First-principles data

crystal	symmetry	case	observed	method	remark	calculated energy gap [eV]
Hf4C2SiGe	P-6m2, hexagonal	(11-20) slab, film thickness 4.9 Å	-	HSE03	-	0.0
CaPt2	P63/mmc, hexagonal	(10-10) slab, film thickness 9.3 Å	-	PBEsol	-	0.0
Tl2Cu2GeTe4	Fmm2, orthorhombic	(110) slab, film thickness 12.4 Å	-	HISS	-	1.4
LaCrAs2	-	(11-20) thin film, thickness ≈ 8 Å, indices referred to the ordered cell, Sm substituted for the outermost La	-	PBEsol+DMFT	4f levels left out	0.0
ZrAg4	-	(001) thin film, ~14 Å thick ({110} of the parent cubic lattice), outermost Ag replaced by Cu	-	HSE12+SOC	-	0.0
EuCoGe3	I4mm	-	-	HSE06	-	0.0
Nb4MoW3B4	Cm, monoclinic	-	-	r2SCAN	-	0.0
Ba2Rh	P-3m1, trigonal	-	-	HISS	-	0.0
V5Mo2	-	(100) thin film, ~9 Å thick ({332} of the parent cubic lattice), outermost V replaced by Ta	-	HSE06	-	0.0
Hf3Co2Au3	P-62m, hexagonal	(10-10) slab, film thickness 18.0 Å	-	vdW-DF-C09	-	0.0
MgCd2S3	Cmc21, orthorhombic	(100) slab, film thickness 12.2 Å	-	PBEsol	-	2.2
FeCoPt4Ni4	P4mm, tetragonal	(110) slab, film thickness 5.6 Å	-	HSE06	-	0.0
BeCdSe2	Pna21, orthorhombic	(100) slab, film thickness 10.1 Å	-	HISS	-	3.3
magnesium orthogermanate	P-3m1, trigonal	-	Mg2GeO4 (spinel, Fd-3m): optical gap = 5.1 eV (film, spectroscopic ellipsometry)	HSE06	-	5.4
VOs	Pm-3m, cubic	-	-	r2SCAN	-	0.0
YZnNiGe2	I-4m2, tetragonal	(100) slab, film thickness 6.0 Å	-	LDA	-	0.0
TlCdAsBr6	P312	(11-20) surface, 6.9 Å film	-	HISS+SOC	-	4.1
Cd3Hg2S3Se2	C2, monoclinic	(100) slab, film thickness 9.4 Å	-	HSE06	-	2.1
sodium carbide	Immm, orthorhombic	-	-	WC	-	3.4
Mo2SeTe3	Cm, monoclinic	nanosheet, 3 ML	-	rVV10	-	0.6
CaLa2Pd	-	(100) thin film, thickness ≈ 11 Å, indices referred to the ordered cell, Ba substituted for the outermost Ca	-	r2SCAN	-	0.0
MgIrAgIn	F-43m	(110) surface, 9.1 Å film	-	r2SCAN	-	0.0
Y3CuZn2	P4/mmm, tetragonal	(101) slab, film thickness 9.9 Å	-	r2SCAN+D3(BJ)-ATM	-	0.0
Sc3Pt2In	P4/mmm, tetragonal	-	-	HISS	-	0.0